Simulation summary

hybrid DFT (HSE06) gives a (001)-oriented surface of K3NdO8V2 [P21/m] (terminated by O (out of KVO2) over KVO (out of KVO2) and 2 O, from the bulk band edges) (remark: 4f levels left out) a valence band maximum below the vacuum level of 8.0 eV.
r2SCAN+rVV10 gives a (100)-oriented surface of AsBa2NZn [P21/m] (terminated by BaN over Ba, from the bulk band edges) a valence band maximum below the vacuum level of 2.1 eV.
hybrid DFT (HSE06) gives a (101)-oriented surface of BaLa2O5Pt [P4/mbm] (terminated by La over 2 O, from the bulk band edges) a valence band maximum below the vacuum level of 4.5 eV.
hybrid DFT (HSE06) predicts that a (10-11)-oriented surface of P2Se6Zn2 [R-3] (terminated by Se over Zn, from the bulk band edges) has a valence band maximum below the vacuum level of 6.0 eV.
r2SCAN+rVV10 gives a (110)-oriented surface of chalcopyrite CuInTe2 (terminated by Te over CuIn, from the bulk band edges) a valence band maximum below the vacuum level of 4.8 eV.
DFT (r2SCAN) predicts that a (100)-oriented surface of β-FeSi2 (terminated by Fe over 4 Si, from the bulk band edges) has a valence band maximum below the vacuum level of 4.4 eV. Experiment gives FeSi2 (β, Cmce) an ionisation energy of 4.71 eV (n-type film, epitaxial on Si(111), photoelectron threshold).
hybrid DFT (HSE06) predicts that a (101)-oriented surface of tetragonal Cr2CuO4 [I41/amd] (terminated by Cr over Cu, from the bulk band edges) has a valence band maximum below the vacuum level of 3.3 eV.
r2SCAN+rVV10 gives a (011)-oriented surface of C5H10N7NaO2 [P-1] (terminated by 2 H over HO, from the bulk band edges) a valence band maximum below the vacuum level of 6.7 eV.
hybrid DFT (HSE06) predicts that a (010)-oriented surface of AlClO [Pca21] (terminated by Cl over Al, from the bulk band edges) has a valence band maximum below the vacuum level of 9.0 eV.
DFT (r2SCAN) predicts that the (100) surface of Sr(NO2)2·H2O [P21] (ending in 2 O (out of O2H) over 2 N (out of N2O), O (out of N2O), N, H (out of O2H) and 2 O, from the bulk band edges) has a valence band maximum below the vacuum level of 7.4 eV.
DFT (r2SCAN) predicts that a (101)-oriented surface of BiCuOSe [P4/nmm] (terminated by Se over CuO, from the bulk band edges) has a valence band maximum below the vacuum level of 5.0 eV.
DFT (r2SCAN) gives a (100)-oriented surface of AlGaN2 [Pmc21] (terminated by AlN over GaN, from the bulk band edges) a valence band maximum below the vacuum level of 6.0 eV.